First-principles data

Crystal & Symmetry & Case & Functional & Remark & γ$_{surf}$ [J m⁻²] \\
\hline
Cs10AsPS8Cl4 & Imm2 & (110) surface & r2SCAN & perhaps lowered by a distortion & 0.19 \\
alpha-Ga$_{2}$O$_{3}$(0001) & R$\bar{3}$c, no. 167 & - & PBEsol & - & 1.11 \\
V$_{2}$FeGe(112) & P4$_{2}$/mmc, no. 131 & - & r2SCAN & - & 2.36 \\
Ti$_{7}$GeO$_{16}$(012) & P1, no. 1 & - & r2SCAN & - & 1.01 \\
SrGa(HAsO$_{4}$)(AsO$_{4}$)·2H$_{2}$O(10$\bar{2}$) & P2$_{1}$, no. 4 & alternate slab termination & r2SCAN+rVV10 & - & 0.62 \\
AgHgBr$_{3}$(13$\bar{1}$) & C2/m, no. 12 & - & r2SCAN+D4 & perhaps lowered by a distortion & 0.19 \\
CsBaBi(001) & Pnma, no. 62 & - & r2SCAN+rVV10 & - & 0.41 \\
LiPd$_{2}$Ag$_{3}$(103) & P4/mmm, no. 123 & - & r2SCAN & - & 1.04 \\
PbBiO(AsO$_{4}$) & C2/m, no. 12 & (110)-oriented surface & r2SCAN & - & 0.33 \\
Ta$_{2}$Mn$_{3}$Ir(10$\bar{1}$7) & R$\bar{3}$m, no. 166 & - & r2SCAN & - & 2.66 \\
MgCoNi(011) & Amm2, no. 38 & - & r2SCAN & - & 1.61 \\
CsNaCdS$_{2}$(103) & I$\bar{4}$m2, no. 119 & - & r2SCAN & may be polar & 0.31 \\